Within HSE06, Zn<sub>3</sub>Sr<sub>2</sub>As<sub>2</sub>O<sub>2</sub> (space group I4/mmm, No. 139) is found to have an atomic volume of 17.8 Å³/atom.

TaZr<sub>2</sub>Se<sub>2</sub>S<sub>3</sub>Te (space group Cm, No. 8) was studied in rVV10, where its atomic volume equals 24.5 Å³/atom.

Within HSE12s, W<sub>4</sub>ZrHf (space group F-43m, No. 216) is found to have an atomic volume of 18.3 Å³/atom.

Within MACE-MPA-0 (machine-learned potential), OsMnV<sub>2</sub> (space group P4/mmm, No. 123) is found to have an atomic volume of 12.8 Å³/atom.

PbBi2TeSe3 (space group P2/m) was studied in r2SCAN+rVV10, where its atomic volume equals 30.6 Å³/atom.

Y<sub>3</sub>Ca<sub>3</sub>P<sub>3</sub>Te<sub>2</sub>S (space group Cm, No. 8) was studied in MACE-MPA-0 (machine-learned potential), where its atomic volume equals 26.1 Å³/atom.

ZrHf<sub>3</sub>Se<sub>6</sub> (space group R-3, No. 148) was studied in r2SCAN, where its atomic volume equals 23.2 Å³/atom.

Zn<sub>4</sub>CdSe<sub>2</sub>Te<sub>3</sub> (space group Cm, No. 8) was studied in r2SCAN, where its atomic volume equals 27.3 Å³/atom.

In3Al2NP4 (space group Cm) was studied in HSE06, where its atomic volume equals 21.0 Å³/atom.

MoPt6Pd (space group P4/mmm) was studied in MACE-MPA-0 (machine-learned potential), where its atomic volume equals 15.6 Å³/atom.

Within r2SCAN, SrGaF5 (space group C2/c) is found to have an atomic volume of 15.6 Å³/atom.

ZnCa<sub>2</sub>O<sub>3</sub> (space group Cmc2<sub>1</sub>, No. 36) was studied in rigid-ion Morse (force field), where its atomic volume equals 14.8 Å³/atom.